Formula	System	Functional	Remark	Result
polar Pca21 HfO2 containing 6.25 Sr atoms per 100 cation sites and 3.12 compensating vacancies per 100 O sites (dopants successively filling adjacent cation sheets normal to [001])	Pbcm-mediated uniform switching, O displaced through the metal planes, Hf30Sr2O62 supercell, no external stress	DFT-r2SCAN	not checked against measurements	ΔE_sw (switching barrier) 165.6 meV per formula unit; energy difference between the reversed and initial states at fixed dopant positions -0.1 meV per formula unit; c-axis spontaneous polarization, half the polarization change on switching 61.3 μC/cm2
polar Pca2₁ phase of HfO2 with 6.25 cat.% Y and compensating vacancies on 1.56% of O sites	(001) film, -3% biaxial strain, Hf30Y2O63 SQS cell, homogeneous polarization switching with polar and spacer layers interchanged	DFT-PBEsol	not checked against measurements	ΔE_sw (switching barrier) 65.3 meV per formula unit; energy difference between the reversed and initial states at fixed dopant positions 25.1 meV per formula unit; c-axis spontaneous polarization, half the polarization change on switching 58.0 μC/cm2
polar orthorhombic (Pca21) Hf0.5Zr0.5O2 with Ge on 3.12% of the cation sites and Ti on 3.12% of the cation sites	stress-free, one quasi-random Hf15Zr15GeTiO64 cell, uniform polarization reversal through the tetragonal structure	HSE06 on r2SCAN+rVV10 geometries	not checked against measurements	ΔE_sw (switching barrier) 34.8 meV per formula unit
(Zn, Hf)-codoped w-AlN with Zn on 16.7% and Hf on 16.7% of cation sites	(0001) film, biaxial strain ε = +2%, one Al32Zn8Hf8N48 quasirandom cell, lowest-lying unconstrained +P to −P path found, 48 f.u.	DFT-r2SCAN	not checked against measurements	ΔE_sw (switching barrier) 63.1 meV per formula unit
wurtzite Zn0.67Mg0.33O with In on 4.17% of the cation sites and compensating vacancies on 2.08% of the cation sites	stress-free, one quasi-random Zn29Mg16In2O48 cell, uniform polarization reversal through the layered hexagonal structure	DFT-PBEsol	not checked against measurements	ΔE_sw (switching barrier) 36.7 meV per formula unit; energy difference between the reversed and initial states at fixed dopant positions -0.1 meV per formula unit; c-axis spontaneous polarization, half the polarization change on switching 76.0 μC/cm2
polar orthorhombic (Pca21) HfO2 with La on 6.25% of the cation sites and Nb on 6.25% of the cation sites	(001) film at -2% biaxial strain, one quasi-random Hf28La2Nb2O64 cell, uniform polarization reversal through the tetragonal structure	DFT-r2SCAN	not checked against measurements	ΔE_sw (switching barrier) 56.3 meV per formula unit; energy difference between the reversed and initial states at fixed dopant positions -6.7 meV per formula unit; c-axis spontaneous polarization, half the polarization change on switching 56.2 μC/cm2
polar orthorhombic (Pca21) Hf0.75Zr0.25O2 with Ba on 6.25% of the cation sites and compensating vacancies on 3.12% of the O sites	stress-free, one quasi-random Hf23Zr7Ba2O62 cell, lowest unconstrained path found for polarization reversal in 32 formula units	DFT (LDA)	not checked against measurements	ΔE_sw (switching barrier) 22.2 meV per formula unit
polar Pca2₁ phase of Hf0.5Zr0.5O2 with 6.25 cat.% Mg and compensating vacancies on 3.12% of O sites	(001) film, 0% biaxial strain, Hf15Zr15Mg2O62 SQS cell, homogeneous polarization switching with polar and spacer layers interchanged	DFT-PBEsol	not checked against measurements	ΔE_sw (switching barrier) 50.2 meV per formula unit; energy difference between the reversed and initial states at fixed dopant positions 39.0 meV per formula unit; c-axis spontaneous polarization, half the polarization change on switching 45.7 μC/cm2
polar Pca2₁ phase of Hf0.5Zr0.5O2 with 3.12 cat.% Sr and compensating vacancies on 1.56% of O sites	(001) thin film, in-plane biaxial strain +2%, one Zr16Hf15SrO63 quasirandom supercell, homogeneous ferroelectric switching with the path passing through the tetragonal polymorph	DFT (LDA)	not checked against measurements; the tetragonal structure is no minimum here, so the path may pass by others	ΔE_sw (switching barrier) 53.0 meV per formula unit; energy difference between the reversed and initial states at fixed dopant positions 21.2 meV per formula unit; c-axis spontaneous polarization, half the polarization change on switching 45.7 μC/cm2
polar Pca2₁ phase of ZrO2 with 6.25 cat.% La and compensating vacancies on 1.56% of O sites	(111) film, -2% biaxial strain, Zr30La2O63 SQS cell, homogeneous polarization switching with polar and spacer layers interchanged	DFT-r2SCAN	not checked against measurements	ΔE_sw (switching barrier) 34.7 meV per formula unit; energy difference between the reversed and initial states at fixed dopant positions 30.7 meV per formula unit; c-axis spontaneous polarization, half the polarization change on switching 43.3 μC/cm2
Sc/Cl co-substituted polar orthorhombic Hf0.5Zr0.5O2, Sc at 6.25% of the cation sublattice and Cl at 3.12% of the anion sublattice	0 GPa, one Hf15Zr15Sc2O62Cl2 quasirandom supercell, spatially uniform +P to −P switching, tetragonal pathway	DFT-PBEsol	not checked against measurements; the tetragonal structure is distorted	ΔE_sw (switching barrier) 83.0 meV per formula unit; energy difference between the reversed and initial states at fixed dopant positions 19.8 meV per formula unit; c-axis spontaneous polarization, half the polarization change on switching 52.3 μC/cm2
polar orthorhombic (Pca21) HfO2 with Sc on 6.25% of the cation sites and V on 6.25% of the cation sites	stress-free, one Hf28Sc2V2O64 SQS, homogeneous ferroelectric reversal, oxygen shifting across the cation planes via the Pbcm phase	DFT-PBEsol	not checked against measurements	ΔE_sw (switching barrier) 133.6 meV per formula unit; energy difference between the reversed and initial states at fixed dopant positions 2.6 meV per formula unit; c-axis spontaneous polarization, half the polarization change on switching 77.4 μC/cm2
polar Pca2₁ phase of Hf0.75Zr0.25O2 with 6.25 cat.% Gd and compensating vacancies on 1.56% of O sites	mechanically free, single SQS configuration Hf23Zr7Gd2O63, uniform polarization flip, spacer layers turn polar and polar layers turn into spacers	r2SCAN+rVV10	not checked against measurements	ΔE_sw (switching barrier) 58.6 meV per formula unit; energy difference between the reversed and initial states at fixed dopant positions 19.9 meV per formula unit; c-axis spontaneous polarization, half the polarization change on switching 49.5 μC/cm2
Hf0.5Zr0.5O2:Ce (Pca2₁, Ce on 12.5% of cation sites)	(001) film, biaxial strain ε = -2%, one Hf14Zr14Ce4O64 quasirandom cell, lowest-lying unconstrained +P to −P path found, 32 f.u.	HSE06 on r2SCAN+rVV10 geometries	not checked against measurements	ΔE_sw (switching barrier) 31.8 meV per formula unit
polar orthorhombic (Pca21) Hf0.5Zr0.5O2 with Sr on 6.25% of the cation sites and Ta on 12.5% of the cation sites	mechanically free, single SQS configuration Hf13Zr13Ta4Sr2O64, uniform polarization flip, spacer layers turn polar and polar layers turn into spacers	HSE06 on r2SCAN+rVV10 geometries	not checked against measurements; may be too low, as this method's own top may lie elsewhere; another path to the same state is lower	ΔE_sw (switching barrier) 17.9 meV per formula unit
ZrO2 (Pca2₁)	(101) film, ε_biax = 0%, homogeneous ferroelectric switching, layer-swapping path (polar to spacer, spacer to polar)	DFT-PBEsol	not checked against measurements; another path to the same state is lower	ΔE_sw (switching barrier) 72.0 meV per formula unit
(Zn, Ti)-codoped w-AlN with Zn on 16.7% and Ti on 16.7% of cation sites	-3% biaxially strained (0001) film, disorder represented by a single Al32Zn8Ti8N48 SQS, concerted polarization flip through the flat-layered hexagonal structure	HSE06 on r2SCAN+rVV10 geometries	not checked against measurements	ΔE_sw (switching barrier) 564.6 meV per formula unit
w-ZnS:Cd with Cd at 4.17% of cation sites	cell relaxed to zero stress, single Zn46Cd2S48 SQS, all units switched together via the layered hexagonal phase	DFT-r2SCAN	not checked against measurements	ΔE_sw (switching barrier) 340.7 meV per formula unit; energy difference between the reversed and initial states at fixed dopant positions 0.0 meV per formula unit; c-axis spontaneous polarization, half the polarization change on switching 63.0 μC/cm2
polar orthorhombic (Pca21) HfO2 with Nd on 6.25% of the cation sites and compensating vacancies on 1.56% of the O sites	(111) film at -2% biaxial strain, one quasi-random Hf30Nd2O63 cell, uniform polarization reversal through the tetragonal structure	HSE06 on r2SCAN+rVV10 geometries	not checked against measurements	ΔE_sw (switching barrier) 57.6 meV per formula unit
Hf0.5Zr0.5O2 (Pca2₁)	(011) thin film, in-plane biaxial strain -3%, one Hf16Zr16O64 quasirandom supercell, homogeneous ferroelectric switching with the path passing through the tetragonal polymorph	DFT (LDA)	not checked against measurements	ΔE_sw (switching barrier) 45.6 meV per formula unit; c-axis spontaneous polarization, half the polarization change on switching 61.4 μC/cm2
polar orthorhombic (Pca21) ZrO2 with Be on 3.12% of the cation sites and compensating vacancies on 1.56% of the O sites	(001) film at -2% biaxial strain, one quasi-random Zr31BeO63 cell, uniform polarization reversal with the polar and spacer layers swapping roles	r2SCAN+rVV10	not checked against measurements	ΔE_sw (switching barrier) 24.5 meV per formula unit; energy difference between the reversed and initial states at fixed dopant positions -12.0 meV per formula unit; c-axis spontaneous polarization, half the polarization change on switching 52.3 μC/cm2
polar orthorhombic (Pca21) Hf0.5Zr0.5O2 with Gd on 6.25% of the cation sites and compensating vacancies on 1.56% of the O sites	(001) film at +2% biaxial strain, one quasi-random Hf15Zr15Gd2O63 cell, uniform polarization reversal through the tetragonal structure	HSE06 on r2SCAN+rVV10 geometries	not checked against measurements; the tetragonal structure is no minimum here, so the path may pass by others	ΔE_sw (switching barrier) 40.6 meV per formula unit
(Mg, Hf)-codoped w-AlN with Mg on 16.7% and Hf on 16.7% of cation sites	-3% biaxially strained (0001) film, disorder represented by a single Al32Mg8Hf8N48 SQS, concerted polarization flip through the flat-layered hexagonal structure	r2SCAN+rVV10	not checked against measurements	ΔE_sw (switching barrier) 484.6 meV per formula unit; energy difference between the reversed and initial states at fixed dopant positions -5.8 meV per formula unit; c-axis spontaneous polarization, half the polarization change on switching 134.1 μC/cm2
polar orthorhombic (Pca21) HfO2 with Y on 12.5% of the cation sites and compensating vacancies on 3.12% of the O sites	(111) film at 0% biaxial strain, one quasi-random Hf28Y4O62 cell, uniform polarization reversal with the polar and spacer layers swapping roles	DFT-r2SCAN	not checked against measurements	ΔE_sw (switching barrier) 49.1 meV per formula unit; energy difference between the reversed and initial states at fixed dopant positions 40.3 meV per formula unit; c-axis spontaneous polarization, half the polarization change on switching 41.4 μC/cm2